Simulation summary

compound  space group  case  theory  lattice parameter a [angstrom]  unit-cell parameter c [angstrom]  average distance from the impurity site to the 6 nearest atoms [angstrom]  relative change in volume per atom [%]
Ta4NbC4  I4/m  B substituting for C, 1 in 16  DFT-r2SCAN  7.005  4.485  2.233  0.570